Simulation summary

## clean, 2×1-reconstructed (001) face of silicon, band of the antisymmetric Ge-H stretch of GeH2 bonded to Ge and Si (one mode per cell) at the reacting site after the step Ge2H6(g) → Ge2H5* + H* (at neighbouring atoms of two dimers in one row (bare Si and bare Si)), slab model with a cell area of 2.4 nm²
rev-vdW-DF2 results
remark: not checked against measurements; the product may have lower forms
infrared intensity per cell for polarization perpendicular to the surface: 6.0 km/mol

## Q³ α-cristobalite SiO₂(101) surface (4.9 SiOH nm⁻²), band of the bend of OH bonded to Hf and Si (one mode per cell) at the reacting site after the step O-HfCl3* + H2S → O-HfCl2(SH)* + HCl (earlier: HfCl4 binds at O-H and loses Cl as HCl), slab model with a cell area of 1.6 nm²
GGA-PBEsol results
remark: not checked against measurements; the product may have lower forms; rough, from few k-points
sum of the two in-plane components of the infrared intensity per cell: 110 km/mol